Simulation summary

r2SCAN+D3(BJ) predicts that orthorhombic Cs2CaICl3 [No. 71] has a conduction-band effective mass of 0.46 m0.
TASK gives trigonal BaSr2O3 [No. 164] a conduction-band effective mass of 0.56 m0.
SOGGA11 gives tetragonal KAlSnO4 [No. 82] a conduction-band effective mass of 0.57 m0.
WC gives rhombohedral RbBaSrO6I [No. 146] a conduction-band effective mass of 0.62 m0.